DFT results

crystal & space group & case & method & remark & result \\
\hline
vacancy-compensated Ba-doped Pca2₁ Hf0.5Zr0.5O2, Ba on 3.12% of cation sites and vacancies on 1.56% of O sites & - & on a (111) polar-phase template at 0% epitaxial strain, in its own energetically favored orientation, one Zr16Hf15BaO63 quasirandom configuration & HSE06 on r2SCAN+rVV10 geometries & not checked against measurements & relative energy (polar Pca2_1 film = 0) 0.0 meV per formula unit \\
silicon (100) surface (2×1) whose dimers each carry one hydrogen atom and one NH2 group, with all the groups on the same side of the row & - & O atom (in O2Ru; bonded to Ru, and to Si of the surface) of reacted RuO4 (split into ORu (on Si) and 3 × O (on Si)), surface concentration Γ = 0.85 nm⁻² & HSE06 ΔSCF on r2SCAN+rVV10 geometries & its lab check passed, but had no case like this; other products may be lower & O 1s BE (vs. E_vac of the adsorbate-free surface, one-point calibration to experiment) 533.58 eV \\
bare Cu(111) slab & - & C atom (in C2H5; bonded to 3 H and C; one of 2 alike) of the adsorbed product of the step ZnEt* → Zn* + Et* (earlier: ZnEt2 dissociates at its bond to Et), surface concentration Γ = 1.14 nm⁻² & RPBE ΔSCF on r2SCAN+rVV10 geometries & its lab check passed, but had no case like this; the product may have lower forms & C 1s binding energy (referenced to the Fermi level, calibrated to one measured line) 284.44 eV \\
the reaction MoOCl3* + B* → MoOCl2* + BCl* on Mo(110) precovered with 23.2 B per nm² & - & 1.12 nm² cell & optB88-vdW//rev-vdW-DF2 & the same calculation in rev-vdW-DF2 missed its lab check on clean surfaces' barriers; the clean surface's value is doubtful & change in transition-state energy from the clean surface, with both energies relative to the gas 0.99 eV \\
theta-aluminum(III) oxide & - & complex of a N-on-O substitution and a Mg-on-Al substitution, lowest-energy structure taken separately for each charge & hybrid DFT (HSE06) & a charge isn't stable at this strain; not checked against measurements & formation energy at -2% (001) biaxial strain relative to the unstrained crystal, q = 0 696 meV \\
AlN(10-10) (clean surface) & - & N atom (in C6H18N3Ti; bonded to 2 C and Ti) of the adsorbed product of the step Ti(NMe2)4 → Ti(NMe2)3* + NMe2*, surface concentration Γ = 1.08 nm⁻² & PBEsol ΔSCF on r2SCAN+rVV10 geometries & its lab check passed, but had no case like this; the product may have lower forms & N 1s BE (vs. E_vac of the adsorbate-free surface, one-point calibration to experiment) 403.14 eV; N 1s chemical shift referenced to the substrate's own N 1s line 1.78 eV \\
Zn2SnO4 (P4122) with Mo replacing 25% of the Sn atoms, i.e. 3.1×10²¹ Mo atoms per cm³ & - & periodically doped with neutral impurities, r2SCAN cell parameters from before doping, excluding SOC & LAK on r2SCAN geometries & not checked against measurements; one dopant per cell can't show mixed charge states & ratio of free-carrier concentration in the host bands to dopant concentration 0.00 \\
wet chemical oxidation of the Si-Ge bond in SiGe (cluster model SiH3-GeH3) by ClO⁻ in water & - & 3 extra explicit H2O, [etchant] = 1 M, multistep oxidation, not the lowest path found & r2SCAN-D4/SMD//B3LYP-D4 & this method missed its lab check; the vibrations don't confirm a saddle; only the oxidant's O transfer was searched, and its Cl transfer may be much faster; ωB97M-V's barriers for Ge and SiGe are far above those from measured etch rates & ΔG‡(25 °C, largest rise from reactants or any earlier minimum) 40.0 kJ/mol \\
zero-bias MIM junction of FE HfO2(111) (Pca2_1) with Ru(0001) on both sides & - & 6 cation planes thick, hcp Ru strained to fit the film, abrupt single-domain model, polarization counted from cubic fluorite, with 1/2 H added for each outermost cation at its top interface, at the bottom electrode & r2SCAN+rVV10 & this method missed its lab check; includes any change in the interface's bonding & switching-induced shift of the electron injection barrier (P away from minus toward the electrode) -0.23 eV; λ_eff of the electrode/film interface -0.030 angstrom \\
the reaction HCOOH* → COOH* + H* on Ru(10-15) precovered with 1.8 PhEt per nm² & - & 1.69 nm² cell, PhEt: ethylbenzene & harmonic transition-state theory on optB88-vdW//rev-vdW-DF2 & the same calculation in rev-vdW-DF2 missed its lab check on clean surfaces' barriers; any barrier to entering the layer is left out; the saddle is mainly another motion than the bond's breaking & common logarithm of the reaction probability per surface collision from the gas phase at 300 °C, layer blocking not included 0.0 \\
free-standing (110) slab of tetragonal (P42/nmc) ZrO2 with 6 cation layers & - & planes indexed using lattice constants 3.6, 3.6, 5.2 Å, after adsorption of 2 HF on each face of the 26 Å² cell & r2SCAN+rVV10 & not checked against measurements; it may have no barrier to the lower form; sensitive to the arrangement of H; only metastable & magnitude of the vacuum-level step across the film 0.00 eV \\
monoclinic hafnium(IV) oxide & #14 & complex of a W-on-Hf substitution and a C-on-O substitution, charge +1, spin 1/2, on the O site with 4 Hf at a mean 2.20 Å, about C1 symmetry, nucleus: C with 1 W at 1.91 Å and 3 Hf at 2.33 to 2.44 Å, part of the defect and with the most spin & r2SCAN on HSE06 geometries & this charge is never the stable one & Voronoi spin population of the atom 0.661 electrons \\
α-quartz SiO2 & P3221 & Mg on Si's site next to Zr on Si's site, charge -2 & DFT (r2SCAN) & - & net atomic charge from Bader analysis for one O atom 1.0 Å from the center of the defect -1.27 e; net atomic charge from Bader analysis for one O atom 2.2 Å from the center of the defect -1.59 e; net atomic charge from Bader analysis for one O atom 2.6 Å from the center of the defect -1.49 e; net atomic charge from Bader analysis for one O atom 2.7 Å from the center of the defect -1.58 e; net atomic charge from Bader analysis for one O atom 3.0 Å from the center of the defect -1.48 e; net atomic charge from Bader analysis for one O atom 3.1 Å from the center of the defect -1.58 e \\
polar orthorhombic (space group No. 29) Hf0.5Zr0.5O2 co-substituted with Gd (6.25% of cation sites) and Ge (3.12% of cation sites) plus compensating O-site vacancies (1.56% of O sites) & - & zero pressure, one Zr15Hf14Gd2GeO63 SQS & hybrid DFT (HSE06) & not checked against measurements & K_VRH 196 GPa; shear modulus G (VRH) 93 GPa \\
amorphous indium gallium zinc oxide with an atomic ratio of In:Ga:Zn = 10:1:1 & - & O atom (bonded to 4 In at 2.14 to 2.19 Å), quenched, defect-free, sample ID 5 & DFT (r2SCAN) & such values missed their lab check; a learned potential made the glass & ¹⁷O quadrupole coupling constant (C_Q) 2.54 MHz; electric field gradient asymmetry parameter 0.24 \\
*N2O → *N2 + *O on CO*-precovered Ir(111), 7.8 CO* nm⁻² & - & 1.03 nm² surface supercell & harmonic transition-state theory on optB88-vdW//rev-vdW-DF2 & the same calculation in rev-vdW-DF2 missed its lab check on clean surfaces' barriers; the layer rearranges into a higher form than its reference, and a lower one may exist & 200 °C forward rate constant, log10(k/s⁻¹) 13.0; 300 °C forward rate constant, log10(k/s⁻¹) 13.1; 400 °C forward rate constant, log10(k/s⁻¹) 13.1 \\
beta-carborundum & - & Fe-on-Si substitution, q = +2, S = 2/2, without phonon–carrier scattering, n_def = 1×10²⁰ cm⁻³ & r2SCAN + T-matrix and Boltzmann transport & this method missed its lab check on dopants that give free carriers; the defect's scattering is probably a little low; leaves out scattering by the defect's spin or reorientation & average defect scattering rate of 2 THz phonons from the force-constant difference alone 0.11 ns⁻¹; average defect scattering rate of 3 THz phonons from the force-constant difference alone 0.57 ns⁻¹; average defect scattering rate of 4 THz phonons from the force-constant difference alone 1.8 ns⁻¹; average defect scattering rate of 6 THz phonons from the force-constant difference alone 8.4 ns⁻¹; average defect scattering rate of 8 THz phonons from the force-constant difference alone 34 ns⁻¹; average defect scattering rate of 12 THz phonons from the force-constant difference alone 60 ns⁻¹ \\
amorphous Al2O3 on bixbyite In2O3(001) & - & added Cl atom (bonded to 4 In at 2.43 to 2.79 Å; 2.5 Å into the bixbyite In2O3 from the interface) at an O vacancy with added Cl (charge +1; 2.5 Å into the bixbyite In2O3 from the interface) in a stack & HSE06 ΔSCF & atoms' shifts narrowly missed their lab check; one small model of the interface; includes a wider rearrangement of the stack & core-level Cl 2p3/2 binding energy (from the valence band maximum of bixbyite In2O3, calibrated to one measured line) 197.11 eV \\
short-circuited V/o-HfO2/V heterostructure (polar Pca2_1 phase, all layers (111)-oriented) & - & thickness 6 cation planes, electrode bcc V matched to the film lattice, ideal abrupt monodomain model, polarization measured from the cubic fluorite reference, numbering starts at the interface that P points away from & r2SCAN+rVV10 & not checked against measurements; an electrode reconstructed & local cation–anion polar displacement normal to the interface at cation plane 1 0.17 angstrom; local cation–anion polar displacement normal to the interface at cation plane 2 0.18 angstrom; local cation–anion polar displacement normal to the interface at cation plane 3 0.18 angstrom; local cation–anion polar displacement normal to the interface at cation plane 4 0.18 angstrom; local cation–anion polar displacement normal to the interface at cation plane 5 0.17 angstrom; local cation–anion polar displacement normal to the interface at cation plane 6 0.18 angstrom \\
Si0.5Ge0.5(100)(2×1) surface with one chlorine atom bonded to each end of every dimer & - & surface Si atom (bonded to Cl, Si and 3 Ge; 2.9 Å below the adsorbate-free surface's top heavy atom) beside intact adsorbed pyridine, surface concentration Γ = 0.82 nm⁻² & r2SCAN+rVV10 & one random arrangement of the alloy; a bond of the surface opens & bonded Si–Cl distance 2.28 angstrom; Si–Si bond length 2.36 angstrom; shortest Si–Ge bond 2.40 angstrom; maximum bond distance r_max(Si–Ge) 2.61 angstrom \\
TiN(100) (clean surface) & - & surface Ti atom (bonded to 5 N, and to N of the adsorbate; 0.4 Å above the adsorbate-free surface's top heavy atom) beside intact adsorbed NH, surface concentration Γ = 0.86 nm⁻² & r2SCAN on r2SCAN+rVV10 geometries & a bond of the surface opens & ground-state partial charge on Ti from Bader analysis 1.94 e; final-state partial charge on Ti from Bader analysis, including the charge of the core hole 1.64 e \\
reaction Ru(Me-amd)2* → Ru(Me-amd)* + Me-amd* on Al/Ru-terminated RuAl(110) & - & Me-amd: N,N'-dimethylacetamidinate & harmonic transition-state theory on rev-vdW-DF2 & this method missed its lab check on barriers; the barrier may be far too high, as the path may not begin at the reactant's lowest pose & 200 °C forward rate constant, log10(k/s⁻¹) -5.9; 300 °C forward rate constant, log10(k/s⁻¹) -2.5; 400 °C forward rate constant, log10(k/s⁻¹) 0.0; log10(k_rev/s⁻¹) at 300 °C, per site at unit coverages -1.5 \\
oxygen vacancy (V_O) close to the interface between amorphous La2O3 and amorphous SiO2 & - & 4-coordinated site (all La) in amorphous La2O3, 6.1 Å away from interface 1 & hybrid DFT (HSE06) & one site in one model & integrated spin density in charge state -1 1 Bohr magnetons; shortest La···La separation across the vacancy, charge state -1 4.14 angstrom; largest atomic Hirshfeld spin population, on La, charge state -1 0.15 Bohr magnetons \\
amorphous In-Ga oxide (In:Ga = 3:1) & - & O atom (bonded to 4 In at 2.14 to 2.25 Å), defect-free, quenched sample 6 & HSE06 on r2SCAN geometries & such values missed their lab check; a learned potential made the glass & ¹⁷O quadrupole coupling constant (C_Q) -2.07 MHz \\
the reaction NiCp(NO)* → Ni(NO)* + (Cp)* on Al/Ni-terminated NiAl(110) precovered with 2.1 CH3CH(CH2)CH3 per nm² & - & 0.94 nm² cell & r2SCAN+rVV10//rev-vdW-DF2 & the same calculation in rev-vdW-DF2 missed its lab check on clean surfaces' barriers; a lower path may have been missed; DFT didn't follow the whole path & ETS − EIS, with the adsorbed reactant as initial state 2.51 eV; ETS relative to the gas-phase reactant -0.31 eV \\
(-111) face of β-ZrF4 & - & reaction ZrI* + F* + SiI4(g) → ZrI2* + SiFI3(g) at a top Zr atom (originally bonded to 6 F), surface unit cell of 1.80 nm² & ωB97M-V//r2SCAN+rVV10 & not checked against measurements & reaction energy ΔE for taking up the ligand 0.28 eV \\
(10-10) surface of GaN with one NH2 group bound to each outermost gallium atom and one hydrogen atom to each outermost nitrogen atom & - & surface N atom (bonded to H and Ga, and to Hf of the adsorbate; level with the adsorbate-free surface's top heavy atom) beside the adsorbed product of the step N-H* + Hf(NMe2)4 → N-Hf(NMe2)3* + HNMe2, surface concentration Γ = 1.01 nm⁻² & r2SCAN ΔSCF on r2SCAN+rVV10 geometries & its lab check passed, but had no case like this; the product may have lower forms & N 1s BE (vs. E_vac of the adsorbate-free surface, one-point calibration to experiment) 400.36 eV; N 1s chemical shift referenced to the substrate's own N 1s line -0.71 eV; ΔBE_initial(N 1s) vs. substrate peak -1.28 eV; N 1s final-state shift vs. the substrate line 0.57 eV \\
wet chemical oxidation of the Si-Si bond in silicon (cluster model SiH(SiH3)2-SiH3) by aqueous HO2⁻ & - & reactants plus 6 explicit H2O, etchant conc. 1 M, multistep oxidative route & r2SCAN-D4/SMD//B3LYP-D4 & this method missed its lab check & ΔG‡(25 °C, largest rise from reactants or any earlier minimum) 40.4 kJ/mol; per-bond log10 TST rate (rate in s⁻¹) for 1 M etchant at T = 25 °C 5.7 \\
cleavage of the SiF2-O Si-O bond in ring SiF2O(SiH2O) (strained-SiO2 cluster model) by HF in the presence of H3O⁺, in water & - & 3 extra explicit H2O, [preassociated etchant] = 1 M, associative mechanism & B3LYP-D4/C-PCM & this method missed its lab check; rough, as its top isn't a saddle & G(top) − G(bottom) at 25 °C for the two points that set the ωB97M-V barrier 23.6 kJ/mol \\
interstitial Co in amorphous Zn2SiO4 & - & defect charge +2, ensemble average over cells & DFT (r2SCAN) & a learned potential made the glass & Bader atomic charge of Co at the migration starting point 1.38 e; net spin moment at the start of migration 3 Bohr magnetons; nearest-neighbor distance of Co in the initial state of migration 1.97 angstrom; lattice strain energy of the amorphous network before the migration jump 3.17 eV \\
free monolayer of h-BN & - & one impact of a neutral 50 eV Ar atom, incident at 30° from the normal, on a line that passes 1.61 Å from B at the top and 0.39 Å from N at the top, slab at 0 K & r2SCAN+rVV10 on r2SCAN geometries & not checked against measurements; one trajectory, not a mean & reaction energy for initial slab + free projectile → relaxed slab + outgoing species at rest 12.74 eV \\
splitting of surface-bound SiHCl3 into adsorbed SiHCl2 and one chlorine adatom on the silicon-terminated (10-12) face of NbSi2 precovered with 11.7 fluorine atoms per square nanometer & - & 1.53 nm² surface supercell & harmonic transition-state theory on r2SCAN+rVV10//rev-vdW-DF2 & the same calculation in rev-vdW-DF2 missed its lab check on clean surfaces' barriers; the surface itself rearranges; the layer rearranges into a lower form than its reference; the layer has a lower arrangement that the search missed; the barrier may be too high, as the path starts above the reactants' lowest state; counts from the reactant's rearranged layer; the top may be too high, as its layer is in a higher form than the reactant's; may include a further rebuilding of the surface & 200 °C forward rate constant, log10(k/s⁻¹) -6.0; 300 °C forward rate constant, log10(k/s⁻¹) -2.9; 400 °C forward rate constant, log10(k/s⁻¹) -0.7 \\